Simulation summary

According to PET-MAD-S 1.6 (machine-learned potential), rhombohedral In₆AlAs₆Bi (#160) has a VRH shear modulus G of 23.06 GPa, an isotropic Young's modulus in the Voigt–Reuss–Hill (VRH) scheme of 60.49 GPa, an elastic tensor component C11 of 87.44 GPa, an elastic tensor component C12 of 37.80 GPa, an elastic tensor component C13 of 33.14 GPa and an elastic tensor component C33 of 98.28 GPa.

According to PET-MAD-S 1.6 (machine-learned potential), monoclinic Rb₃Cs₃H₃Br₂Cl (#8) has an atomic volume of 36 Å3/atom.

According to PET-OMAD-S (machine-learned potential), SnGeO4 (I-4m2) has an atomic volume of 12 Å3/atom.

At the optB86b-vdW level, trigonal V₄Mg₂CN (#164) shows an electronic density of states near the Fermi level (within about 0.2 eV) of 0.613 states/eV per atom.

According to r2SCAN, Hf2CAl (R3m) has an electronic density of states near the Fermi level (within about 0.2 eV) of 0.275 states/eV per atom, a mean Fermi speed of 5.679 10⁵ m/s, a direction-averaged Drude plasma frequency of 3.949 eV, an in-plane Drude plasma frequency of 4.747 eV, a Drude ħω_p (c-axis component) of 1.312 eV and a direction-averaged ρλ of 21.46 10⁻¹⁶ Ω m².

According to optB88-vdW, monoclinic Al₂Ga₂N₃Sb (#5) has an electronic density of states near the Fermi level (within about 0.2 eV) of 0.050 states/eV per atom.

At the vdW-DF-cx level, Co3Pt6Ni2Pd (P-1) (remark: doubtful: it includes the strain energy of another functional's geometry) shows a formation enthalpy of 0.0 eV/atom.

According to PBEsol, monoclinic CdPd₅ (#10) (remark: doubtful: it relaxed to a cell whose proportions differ from the given one's by over 8%) has an atomic volume of 15 Å3/atom.